{"formula": "zinc-blende indium phosphide", "sg": "F4̄3m", "case": "Liᵢ, defects of charge +1 at 1×10²⁰ cm⁻³, 300 K, single-mode relaxation time approximation, no scattering by free electrons or holes", "xc": "r²SCAN + T-matrix and Boltzmann transport", "remark": "this method missed its lab check on dopants that give free carriers; the defect's scattering is probably a little low", "cut-off frequency below which phonon modes account for 50% of the lattice heat conduction [THz]": 1.3, "phonon mean free path at 50% cumulative thermal conductivity [nm]": 660}
{"formula": "4H-silicon carbide", "sg": "P6₃mc", "case": "S(C), 4H phase, 1×10²⁰ cm⁻³ defects on C h sites, charge state +2, at 300 K, within the RTA, without free-carrier scattering", "xc": "HSE06 (partly with r²SCAN force constants) + T-matrix and Boltzmann transport", "remark": "the same calculation in r2SCAN missed its lab check on dopants that give free carriers; the defect's scattering is probably a little low", "cut-off frequency below which phonon modes account for 50% of the lattice heat conduction [THz]": 3.8, "phonon mean free path at 50% cumulative thermal conductivity [nm]": 1100}
{"formula": "alpha-Al2O3", "sg": "R-3c", "case": "As on Al's site, neutral, 1e20 defects/cm³, 300 K, relaxation-time approximation", "xc": "r²SCAN + T-matrix and Boltzmann transport", "remark": "this method missed its lab check", "cut-off frequency below which phonon modes account for 50% of the lattice heat conduction [THz]": 3.9, "phonon mean free path at 50% cumulative thermal conductivity [nm]": 48}
{"formula": "zinc-blende GeSi", "case": "Bᵢ, ordered structure, +1 charge state, defect concentration 1×10²⁰ cm⁻³, 300 K, RTA, electron-phonon scattering neglected", "xc": "PBEsol (partly with r²SCAN force constants) + T-matrix and Boltzmann transport", "remark": "the same calculation in r2SCAN missed its lab check on dopants that give free carriers; from a small supercell, whose images affect the defect strongly; the real, disordered material conducts heat much less well", "cut-off frequency below which phonon modes account for 50% of the lattice heat conduction [THz]": 1.6, "phonon mean free path at 50% cumulative thermal conductivity [nm]": 1100}